orthorhombic Ta2O5(010) (space group Cmmm, No. 65), slab thickness = 13.0 Å by vdW-DF-cx → electron affinity 4.65 eV; vs experiment: Ta2O5 (phase not stated): electron affinity = 3.3 eV
chalcopyrite ZnSiAs2(110) (space group I-42d, No. 122), slab thickness = 5.9 Å by PET-OMat-S+D3(BJ) (machine-learned potential) → surface energy 0.90 J/m²